Computed values

SiH2(NHtBu)2 adsorbed on bare TiN(100), adsorbed without dissociation, 0.56/nm² by r2SCAN+rVV10 → shortest N(adsorbate)-Ti(surface) bond length 2.39 Å, shortest H(adsorbate)-Ti(surface) bond length 1.96 Å, shortest Si(adsorbate)-N(surface) bond length 1.74 Å, largest Δd(Si-H) on adsorption 0.135 Å, largest Δd(Si-N) on adsorption 0.087 Å, largest Δd(C-N) on adsorption 0.031 Å